Computed values

## α-cristobalite SiO2(101) surface with 2.4 OSi(CH3)3 and 2.4 OH groups per nm², C atom (in a molecule with no bond to the surface; bonded to 3 H and C; one of 4 alike) of intact adsorbed Zr(NEtMe)4, surface coverage 0.61 nm⁻²
PBEsol ΔSCF on r2SCAN+rVV10 geometries results
remark: not checked against measurements; one of several forms of this termination
core-level C 1s binding-energy shift (relative to C bonded to 3 H and C in gaseous Zr(NEtMe)4): -0.63 eV